Within r²SCAN+rVV10, the band of the antisymmetric N-C stretch of CH3 bonded to N (mixed with the skeletal bend at Hf bonded to Ge and three N; rock of CH3 bonded to N; 3 modes per cell) at the reacting site after the step Ge-H* + Hf(NMe2)4 → Ge-Hf(NMe2)3* + HNMe2 on Ge(100)-(2×1), with one H on each dimer atom (1.3 nm² cell) (remark: the product may have lower forms) is found to have a harmonic wavenumber of the band's lowest mode of 1177 cm-1 and a harmonic wavenumber of the band's highest mode of 1188 cm-1.
The band of the bend of NH bonded to two Si (mixed with the antisymmetric Si-N stretch of NH bonded to two Si; 9 modes per cell) on β-Si3N4(0001) with 6.0 F and 6.0 NH per nm² (computational cell 1.5 nm² in area) was studied in r²SCAN+rVV10 (remark: such values missed their lab check in r2SCAN+rVV10), where its harmonic wavenumber of the band's lowest mode equals 1173 cm-1, its harmonic wavenumber of the band's highest mode equals 1199 cm-1, its harmonic wavenumber (as seen by a field normal to the surface) equals 1199 cm-1 and its harmonic wavenumber (as seen by a field parallel to the surface) equals 1180 cm-1.
Within r²SCAN+rVV10, the band of the bend of OH bonded to Hf and Si (mixed with the bend of OH bonded to Si; motion of the slab's own bonds; the higher in wavenumber of 2 such; 2 modes per cell) at the reacting site before the step Hf-O-H* + SiCl4 → Hf-O-SiCl3* + HCl (earlier: HfCl4 binds at O-H and loses Cl as HCl, then H2O replaces the grafted group's Cl with OH, releasing HCl (three times)) on α-cristobalite SiO2(101) surface with 4.9 single silanol groups per nm² (computational cell 1.6 nm² in area) (remark: such values missed their lab check in r2SCAN+rVV10) is found to have a harmonic wavenumber of the band's lowest mode of 996 cm-1, a harmonic wavenumber of the band's highest mode of 1015 cm-1, a harmonic wavenumber (as seen by a field normal to the surface) of 996 cm-1 and a harmonic wavenumber (as seen by a field parallel to the surface) of 1005 cm-1.
The band of the umbrella of SiH3 bonded to Ge (2 modes per cell) at the reacting site after the step Si2H6(g) → SiH3* + SiH3* (at two bonded surface atoms (bare Ge and bare Ge)) on Si(110) covered with hydrogen except at the reacting site (computational cell 1.3 nm² in area) was studied in r²SCAN+rVV10 (remark: the product may have lower forms), where its harmonic wavenumber of the band's lowest mode equals 852 cm-1, its harmonic wavenumber of the band's highest mode equals 874 cm-1, its harmonic wavenumber (as seen by a field normal to the surface) equals 874 cm-1 and its harmonic wavenumber (as seen by a field parallel to the surface) equals 852 cm-1.